{"compound": "Cd1 Hg3 Se3 Te1", "space_group": "R3m", "system": "bismuth on the mercury site (BiHg), sublattice concentration 1/12", "method": "HSE06", "remark": "doubtful", "energy of substitution [eV]": 1.20}
{"compound": "Al8P7As", "space_group": "Amm2", "system": "Ga substituting for Al (site 6 of 6), 1 in 16", "method": "HSE06", "remark": "doubtful: it includes the strain energy of another functional's geometry", "energy of substitution [eV]": 0.45}
{"compound": "As3 La2 Ni4 Sb1", "space_group": "P-4m2", "system": "lead on the antimony site (PbSb), sublattice concentration 1/4", "method": "MACE-MPA-0 (machine-learned potential)", "energy of substitution [eV]": 1.08}
{"compound": "Cd7 Se5 Te3 Zn1", "space_group": "P3m1", "system": "phosphorus on the selenium site (PSe) (site 3 of 5), sublattice concentration 1/15", "method": "r²SCAN", "energy of substitution [eV]": 2.04}
{"compound": "Pt1 Zn3", "space_group": "Pm-3m", "system": "manganese on the platinum site (MnPt), sublattice concentration 1/8", "method": "SevenNet-0 (machine-learned potential)", "energy of substitution [eV]": 1.38}
{"compound": "KCuH2", "space_group": "I-42d", "system": "Zn substituting for Cu, 1 in 8", "method": "r²SCAN", "remark": "doubtful", "energy of substitution [eV]": 1.73}
{"compound": "Al3 Fe2 Si1", "space_group": "Fd-3m", "system": "thallium on the aluminum site (TlAl), sublattice concentration 1/12", "method": "LDA", "remark": "doubtful: it includes the strain energy of another functional's geometry", "energy of substitution [eV]": 2.03}
{"compound": "Au12 Pd3 V1", "space_group": "P4/mmm", "system": "zinc on the palladium site (Zn_{Pd}) (site 2 of 2), sublattice concentration 1/6", "method": "PBEsol", "energy of substitution [eV]": -0.18}
{"compound": "Fe1 N3 Sr3", "space_group": "P6_3/m", "system": "barium on the strontium site (BaSr), sublattice concentration 1/12", "method": "PBEsol", "energy of substitution [eV]": 0.31}
{"compound": "Al2 C1 N1 Ta4", "space_group": "P-3m1", "system": "phosphorus on the nitrogen site (PN), sublattice concentration 1/4", "method": "HSE06", "energy of substitution [eV]": 2.73}
{"compound": "S1 Zr1", "space_group": "I4_1md", "system": "hafnium on the zirconium site (HfZr), sublattice concentration 1/18", "method": "AM05", "remark": "doubtful: it includes the strain energy of another functional's geometry", "energy of substitution [eV]": 0.28}
{"compound": "double perovskite Sr2LuBiO6", "system": "yttrium on the lutetium site (YLu), sublattice concentration 1/4", "method": "PBEsol", "energy of substitution [eV]": -0.02}
{"compound": "Al1 As2 Ga2 P1", "space_group": "C2", "system": "magnesium on the gallium site (MgGa) (next to 3 As and 1 P), sublattice concentration 1/12", "method": "PBEsol", "energy of substitution [eV]": 0.64}
{"compound": "C1 Ti2", "space_group": "I4_1/amd", "system": "vanadium on the titanium site, sublattice concentration 1/16", "method": "SevenNet-0 (machine-learned potential)", "energy of substitution [eV]": 0.58}
{"compound": "Ga5 In3 S4 Se4", "space_group": "P1", "system": "phosphorus on the sulfur site (PS) (site 2 of 4), sublattice concentration 1/8", "method": "rVV10", "energy of substitution [eV]": 1.59}
{"compound": "ZrIn6", "space_group": "Fm-3m", "system": "Mg substituting for In, 1 in 24", "method": "PET-OMat-S (machine-learned potential)", "energy of substitution [eV]": -0.30}